Calculated properties

[r2SCAN] hexagonal Fe₆SiGe₂ (No. 189), (101̄0) face, 5.6 Å thick film: net spin moment = 1.7 μ_B/atom
[PBEsol] monoclinic Ni₂Fe₃Mn₂ (No. 12) (remark: not the ground state; doubtful): net spin moment = 0.1 μ_B/atom
[PBEsol] Co4Fe3Ni (P-4m2): net spin moment = 1.8 μ_B/atom
[PBEsol] hexagonal PdCo₂ (No. 189), (101̄0) face, 15.5 Å thick film: net spin moment = 1.3 μ_B/atom
[HSE06] Fe2Co3Ni4 (C2/m), (100) surface, 10.0 Å film: net spin moment = 1.8 μ_B/atom
[HSE06] RuCo4Ni (Amm2), (110) surface, 6.4 Å film: net spin moment = 1.8 μ_B/atom
[PBEsol] orthorhombic Al₂Fe₅MnNb₄ (No. 38): net spin moment = 0.7 μ_B/atom
[r2SCAN] cubic GaPtCoMn (No. 216), (110) face, 4.2 Å thick film: net spin moment = 1.4 μ_B/atom
[HSE12s] tetragonal Fe₂Sc₃Mg (No. 123), (110) face, 11.0 Å thick film: net spin moment = 0.7 μ_B/atom
[AM05] tetragonal Fe₃Ta₂La (No. 123), (110) face, 4.3 Å thick film: net spin moment = 0.4 μ_B/atom
[HSE06] NaMnCl3 (R-3): net spin moment = 1.0 μ_B/atom
[HISS] rutile molybdenum(IV) oxide, (110) face, 9.8 Å thick film: net spin moment = 0.7 μ_B/atom
[r2SCAN] cubic GaMn₂W (No. 225), (110) face, 4.1 Å thick film: net spin moment = 1.3 μ_B/atom
[r2SCAN] Ni3Fe2Cu3 (Cmmm): net spin moment = 1.1 μ_B/atom
[PBEsol+SOC] TiMnAl2 (P4/mmm), (110) surface, 3.9 Å film: net spin moment = 0.9 μ_B/atom
[PBEsol] monoclinic VTiO₄ (No. 11): net spin moment = 0.2 μ_B/atom